Formula & Method & Remark & Al vacancy migration energy along [1-10] [eV] & Al vacancy migration energy along [11-6] [eV] & Al self-interstitial migration energy along [1-10] [eV] \\
\hline
Al self-diffusion along the Σ19 (331)[1-10] symmetric tilt grain boundary in fcc Al & r2SCAN & this method missed its lab check & 0.32 & 0.70 & 0.30 \\